{"formula": "Sc2RuZnC", "sg": "P4/mmm, #123", "xc": "r²SCAN", "incompressibility [GPa]": 138}